Zr2Nb2CoIrSi4 (C222) by r2SCAN (remark: without LO-TO splitting) → highest optical phonon frequency at Γ 515 cm⁻¹
MgHg2S3 (Cc), +1.2% uniaxial strain along [010] by PBEsol → volume 24.4 Å^3/atom
ScInGa2N4 (P2/m), +3% uniaxial strain along [001], other dimensions held by r2SCAN → mean nearest-neighbour (NN) spacing 2.187 Å, minimum distance from N to its nearest neighbors 2.139 Å, longest N–X distance (X = first-shell neighbor) 2.325 Å
MnSn (P213) by HISS → volume 21.7 Å^3/atom
V3C4 (Immm) by AM05 (remark: doubtful: it includes the strain energy of another functional's geometry) → heat of formation 0.31 eV/atom
MgTe (F-43m) by LDA → frequency of the highest optical mode at Γ in the computed cell 286.7 cm⁻¹
GaAl2P3 (I-4m2), +2.4% uniaxial strain along [001], other dimensions held by GLLB-SC → calculated energy band gap 2.68 eV
TiPd3Au2 (Cmmm) by EAM (force field) → volume 16.2 Å^3/atom